With PBEsol, we obtain for Al1 Ga1 Ni1 (F-43m) a V/N of 14.7 Å3/atom.

With PET-OMat-S (machine-learned potential), we obtain for Ni1 Pt1 Ta3 (Fmm2) a V/N of 16.3 Å3/atom.

Calculations on GeO (P213) with PBEsol yield a V/N of 14.1 Å3/atom.

With MACE-MPA-0 (machine-learned potential), we obtain for Hf3 Si2 (P4/mbm) a V/N of 17.9 Å3/atom.

With PET-OMat-S (machine-learned potential), we obtain for Ta5 W1 (P4/mmm) a V/N of 17.9 Å3/atom.

Calculations on TiIrCu (I4mm) with PBEsol yield a V/N of 13.7 Å3/atom.

With PBEsol+D3(BJ), we obtain for GaCl2Br (C2/m) (at 4.5 GPa) a V/N of 23.1 Å3/atom.

With PET-OMat-S (machine-learned potential), we obtain for Ca2 Co3 Fe1 Si4 (C222) a V/N of 15.1 Å3/atom.

Calculations on In4NAs3 (Cm) with PBEsol yield a V/N of 24.4 Å3/atom.

Calculations on Co1 Ge4 Ni1 (R-3m) (at 7.5 GPa) with r2SCAN yield a V/N of 14.1 Å3/atom.

With r2SCAN, we obtain for AgSb3 (R-3m) a V/N of 26.3 Å3/atom.

Calculations on Au3 Cr1 (Pm-3m) with r2SCAN yield a V/N of 17.1 Å3/atom.

Calculations on Mg3ZnO2S2 (C2) with PBEsol yield a V/N of 16.0 Å3/atom.

Calculations on Mg1 S2 Zn1 (P-4m2) (+1% biaxial strain in the (001) plane) with OFR2 yield a V/N of 20.9 Å3/atom.

Calculations on Ag1 Ca1 Cu1 Si2 (F222) with HISS+SOC yield a V/N of 17.8 Å3/atom.

Calculations on Al1 Ga3 N3 P1 (R3m) (+2% biaxial strain in the (0001) plane) with r2SCAN yield a V/N of 13.6 Å3/atom.